DFT results

amorphous oxide with a metal composition of In:Ga:Zn = 4:1:1, O atom (bonded to 4 In; 2.63 Å from the defect) at an O vacancy (charge +2; the missing O was bonded to 3 In and 1 Zn; nearest metals Zn at 2.1 Å, In at 2.4 Å, In at 2.7 Å, In at 2.8 Å and Ga at 3.2 Å); LAK on r2SCAN geometries (remark: such values missed their lab check; a learned potential made the glass; includes a lasting rearrangement of the glass); nuclear quadrupole coupling constant C_Q of ¹⁷O: -2.64 MHz